According to r2SCAN+rVV10, the reaction SiHCl2* → SiCl2* + H* (decomposition of an adsorbed fragment; the group's H moves to a surface Ge atom that is two bonds from its site) at the two atoms of one dimer (Ge-SiHCl2 and Ge-H) on Ge-terminated Si(001)-(2×1), clean apart from the reaction site, with Ge as the top atomic layer (2.36 nm² cell) (remark: a bare dimer is flat rather than buckled in some state; the reference surface relaxed to a lower form) has a ΔZPE of reaction of -0.03 eV.

According to r2SCAN+rVV10, the etch step ClF3(g) → ClF2 (on 3 Sr) + F (on 2 Sr) (ClF3 breaking its Cl-F bond) on bare tetragonal SrTiO3(001), SrO-ended (1.21 nm² cell) has a ZPVE correction to ΔE_rxn (product relative to separated reactants) of -0.02 eV.

At the r2SCAN+rVV10 level, the etch step (*Si)3Si(OH) + OH(g) → Si-O-Si, with the radical bridging the two atoms whose bond has parted (OH• breaking the Si-Si back bond) on (111) surface of silicon with one H atop every top-layer Si atom (1.15 nm² cell) (remark: its electronic state is in doubt) shows a ZPVE correction to ΔE_rxn (product relative to separated reactants) of 0.16 eV.

At the r2SCAN+rVV10 level, the etch step F(g) → F (on the site's own Ge), with the surface's Ge-Ge parted (the first reaction of F• near the Ge-Ge back bond of (*Ge)(*GeF)GeF2; once the site has reacted with 1 F2) on Ge(110), with one F on each top Ge atom (1.36 nm² cell) shows a ZPVE correction to ΔE_rxn (product relative to separated reactants) of 0.06 eV.

According to r2SCAN+rVV10, the reaction O-Zr(NMe2)3* + OH → O-Zr(NMe2)2(OH)* + NMe2 (ligand's substitution by a radical; following O-H* + Zr(NMe2)4 → O-Zr(NMe2)3* + HNMe2; the grafted Zr is bonded to two O of the surface) on hydroxylated monoclinic ZrO2(-111) surface with a bridging OH density of 4.5 nm⁻² (1.33 nm² cell) has a ΔE_ZPE of the overall reaction, from separated reactants to separated products of 0.00 eV.

According to r2SCAN+rVV10, the reaction O-H* + ZrCl4 → O-ZrCl3* + HCl (first ligand exchange) on hydroxylated bixbyite In2O3(111), with 3.4 bridging OH per nm² (1.78 nm² cell) has a zero-point contribution to the reaction energy, with reactants and products each at infinite separation of -0.10 eV.

According to r2SCAN+rVV10, the reaction Al-O + HF → Al-F + H-O of one molecule with one Al-O bond in LaAlO3 in non-crystalline form (at one 1.77 Å bond picked as typical, with the attacked Al bonded to 4 O, and the leaving O to 1 Al and 3 La at angles of 98°, 101° and 139° to the bond) (remark: a learned potential made the glass; other bonds change too; the molecule falls apart with no barrier; the attacked bond doesn't fully break; includes a lasting rearrangement of the glass) has a zero-point energy correction to the reaction energy (relative to the free gas and the empty glass) of 0.11 eV.

At the r2SCAN+rVV10 level, the etch step (*NH)3SiF + HF(g) + HF(g) → (*NH)2SiF2 + *NH2 + HF(g) (HF breaking the Si-N back bond, with a second HF as the proton's relay; NH in place of three of the site's O neighbours) on α-cristobalite SiO2(101) with 4.9 ≡Si-OH per nm² (one OH per surface Si bearing it) (1.63 nm² cell) shows a zero-point contribution to the reaction energy with reactants and products both at infinite separation of 0.13 eV.

At the r2SCAN+rVV10 level, the etch step *RuF4 + *F → RuF5(g) (the Ru is an adatom, and takes F from the terrace) on (110) RuAl with 9.0 F nm⁻² on its terrace (1.00 nm² cell) (remark: other bonds change too; r2SCAN+rVV10's magnetism here may be an artefact; the initial surface has a lower form; the open-shell product is less sure) shows a ZPE correction to ΔE_r to the separated products of -0.04 eV.

At the r2SCAN+rVV10 level, the reaction MoCl4* → MoCl3* + Cl* (further dissociation; following MoCl5 → MoCl4* + Cl*; the grafted Mo is bonded to four Ir of the surface) on unpassivated Ir(111) surface (1.02 nm² cell) shows a ΔZPE of reaction of -0.01 eV.

At the r2SCAN+rVV10 level, the etch step *RuO3 + *F → RuO3F(g) (the Ru is an adatom, and takes F from the terrace) on Ru(10-10) bearing 4.4 terrace F per nm² (0.92 nm² cell) (remark: r2SCAN+rVV10's magnetism here may be an artefact; the open-shell product is less sure) shows a ZPE correction to ΔE_r to the separated products of -0.01 eV.